Simulation summary

Calculations on Nb3TiSe8 in C2/m with GGA-PBE yield a mean atomic volume of 22.4 Å³/atom.